{"compound": "silicon (Si)", "system": "Te_Si–Au_Si pair, charge +1, spin 1, about C3v symmetry, nucleus: Te with 3 Si at 2.57 Å and 1 Au at 2.74 Å, part of the defect, 2.74 Å from the atom with the most spin", "method": "PBEsol on HSE06 geometries", "remark": "the ground state is unsure; the isotropic part lacks core polarization; in a test radical the isotropic part was over 25% off the all-electron value", "Fermi contact hyperfine coupling of ¹²⁵Te [MHz]": 46.9, "anisotropic ¹²⁵Te hyperfine constant b (A∥ = a + 2b) [MHz]": 3.77}